First-principles data

An aluminum-on-carbon substitution in 4H-SiC (hexagonal C position in the 4H lattice, charge q = +1, 2 unpaired e⁻) was studied in PBEsol (partly with r²SCAN force constants) + T-matrix (remark: not checked against measurements; the defect's scattering is probably a little low; a weak resonance can come from the cell's size; leaves out scattering by the defect's spin or reorientation; from a small supercell, whose images affect the defect strongly; sensitive to a small gap between the defect's levels), where its resonance frequency for phonon scattering equals 4.2 THz.

A selenium-on-nitrogen substitution in wurtzite AlN (#186) (defect charge of +1) was studied in PBEsol (partly with r²SCAN force constants) + T-matrix (remark: not checked against measurements; the defect's scattering is probably a little low; a weak resonance can come from the cell's size), where its resonance frequency for phonon scattering equals 3.6 THz.

Chromium on a lattice site in C (#227) (neutral defect with 2 unpaired electrons) was studied in HSE06 (partly with r²SCAN force constants) + T-matrix (remark: not checked against measurements; leaves out scattering by the defect's spin or reorientation; from a small supercell, whose images affect the defect strongly), where its resonance frequency for phonon scattering equals 7.1 THz.